First-principles data

G₀W₀@r²SCAN run on TiGeNOF9 [P212121], start: r²SCAN finished: lowest direct QP gap from one-shot GW starting from r2SCAN = 7.68 eV, Eg,dir − Eg (G0W0 on r2SCAN) = 0.01 eV
DFT (r2SCAN) run on triclinic GeNbO4 [P-1, No. 2] finished: average volume per atom = 15.4 Å³/atom
DFT (r2SCAN) run on hexagonal Be2W2C3 [P63/mmc, No. 194] finished: bulk modulus B0 = 326 GPa
DFT (r2SCAN) run on orthorhombic MoTa2N5 [Immm, No. 71] finished: average volume per atom = 11.8 Å³/atom
DFT (r2SCAN) run on trigonal Rh3Fe2Si [P-3m1, No. 164] finished: average volume per atom = 13.1 Å³/atom
r²SCAN+rVV10 run on monoclinic Mo6AgTe6 [C2/m, No. 12] finished: formation energy per atom = -0.24 eV/atom
DFT (r2SCAN) run on cubic PtFe3N [Pm-3m, No. 221], (310) surface finished: surface energy σ = 1.91 J m⁻²
r²SCAN+rVV10 run on rhombohedral Ni3ZnS4 [R3m, No. 160] (remark: the magnetic order is undecided) finished: magnetic moment = 0.00 μB per atom